First-principles data

We ran HSE06 on LiNbO3-type SnMgO₃ and found that its atomic volume is 11 Å3/atom.
When Li substituting for V in zircon-type LuVO4 in I41/amd (1 in 6) is calculated with PBEsol, the lattice parameter a is 7.016 Å, the unit cell dimension c is 6.188 Å, the mean dopant-site bond length (CN = 4) is 1.837 Å and the volumetric strain based on volume per atom is 0.464 %.
We ran HSE06 on the (0001) face of rhombohedral In₂Te₃ in R-3c (film thickness 6.7 Å) (remark: doubtful: it includes the strain energy of another functional's geometry) and found that its surface energy σ is 0.1 J/m².
We ran BEEF-vdW on VFeSb in P63/mmc and found that its calculated E_gap is 0.0 eV.
When rhombohedral Al₃PdCa₂ in R-3m is calculated with HISS, the average DOS within approximately ±0.4 eV of the Fermi level is 0.377 states/eV per atom.
We ran HSE06 on S(N) in monoclinic Al₃BNP₃ in Cm (25% S-doped) and found that its calculated largest gap near EF is 1.098 eV and its calculated occupied-unoccupied gap is 0.000 eV.
We ran r2SCAN+rVV10 on neutral V(Ru) in orthorhombic Al₄Cu₂NiRu in Amm2 (32-site supercell) and found that its average DOS within approximately ±0.4 eV of the Fermi level is 0.287 states/eV per atom.
When neutral V(Br) in rhombohedral CaKBr₃ in R-3 (30-site supercell) is calculated with DD-PBE0, the calculated largest gap near EF is 4.298 eV, the calculated occupied-unoccupied gap is 2.040 eV, the net spin magnetic moment per cell is 1 μ_B and the highest spin moment of any atom is 0.041 μ_B.
When the (010) face of monoclinic MoYN₃ in P2₁/m (film thickness 7.3 Å) is calculated with optB86b-vdW, the electron affinity (EA) is 3.1 eV.
We ran r²SCAN on the (11-20) face of hexagonal PdScSi in P-6m2 (film thickness 10.6 Å) (remark: doubtful: the cells may differ in a second way, such as a distortion that only some of them made, so their differences needn't come from the stated change) and found that its surface energy σ is 1.7 J/m².
We ran LDA on Ca2NbN3 in C2/c and found that its calculated E_gap is 0.9 eV.
We ran r²SCAN on cubic Au₄PdU in F-43m and found that its average DOS within approximately ±0.4 eV of the Fermi level is 1.656 states/eV per atom.
We ran mTASK on a sheet of ZrTi3Te8 in R-3m (3 layers) (remark: doubtful) and found that its average DOS within approximately ±0.2 eV of the Fermi level is 0.201 states/eV per atom.
We ran HSE06 on Pt(Pd) in tetragonal Pd₂LuSi₂ in I4/mmm (on 1 of 10 sublattice sites) and found that its average DOS within approximately ±0.4 eV of the Fermi level is 0.364 states/eV per atom.
We ran r²SCAN on neutral V(Ge) in cubic Pd₇Ge in Fm-3m (32-atom host supercell, Pd-rich regime) and found that its energy of formation is 1.3 eV.
We ran PBEsol on CrMn2Al in P4/mmm and found that its formation energy from the elements is -0.2 eV atom⁻¹.
When orthorhombic Al₂RhW in Cmmm is calculated with PBEsol, the atomic volume is 14 Å3/atom.
When Pt substituting for Zn in ZnTe in F-43m (1 in 16) is calculated with PBEsol (remark: doubtful), the net spin magnetic moment per cell is 0.187 μ_B and the highest spin moment of any atom is 0.049 μ_B.
When Si4Se3S in P1 is calculated with r2SCAN+rVV10, the mixing energy relative to SiSe and SiS in the Cmc21 structure is 3.058 meV atom⁻¹.
When the (11-20) face of rhombohedral ZnAgPdCa in R3m (film thickness 4.4 Å) is calculated with r²SCAN, the calculated E_gap is 0.0 eV.
When the (11-20) face of rhombohedral Al₂NiSr in R-3m (film thickness 12.5 Å) is calculated with HSE06, the average DOS within approximately ±0.2 eV of the Fermi level is 0.497 states/eV per atom.
We ran LDA on the (010) face of monoclinic Zn₃SeTe₂ in Cc (film thickness 18.8 Å) (remark: doubtful: it includes the strain energy of another functional's geometry) and found that its surface energy σ is 0.4 J/m².
We ran LDA on a neutral Hf-on-Zr antisite in Hf2ZrAl in P4/mmm (32-atom cell) and found that its average DOS within approximately ±0.4 eV of the Fermi level is 0.814 states/eV per atom.
When the (100) face of tetragonal GaZnCuIr in I-4m2 (film thickness 3.8 Å) is calculated with HSE06 (remark: doubtful: it includes the strain energy of another functional's geometry), the surface energy σ is 1.3 J/m².